Compound; Case; Functional; Remark; Gallium-69 contact hyperfine constant [MHz]; Dipolar hyperfine coupling T(⁶⁹Ga) (A∥ = A_iso + 2T) [MHz]
GaN; indium-vacancy pair (In_Ga–V_Ga), charge 0, spin 3/2, about Cs symmetry, nucleus: Ga with 4 N at 1.92 to 1.94 Å, 1.94 Å from the atom with the most spin, mean of 2 alike; DD-PBE0 on HSE06 geometries; the isotropic part lacks core polarization; -31.8; -0.38
GaAs; beryllium-oxygen pair (Be_Ga–O_As), charge -1, spin 1/2, about Cs symmetry, nucleus: Ga with 3 As at 2.46 Å, with the most spin; DD-PBE0 on HSE06 geometries; "this charge is never the stable one; the isotropic part lacks core polarization"; 1567; 69.8